{"compound": "InYAlN3", "space_group": "P21", "method": "PET-OMat-S+D3(BJ) (machine-learned potential)", "bulk modulus B0 [GPa]": 142}
{"compound": "CaPd2ZrSn2", "space_group": "R3m", "method": "SevenNet-l3i5 (machine-learned potential)", "bulk modulus B0 [GPa]": 78}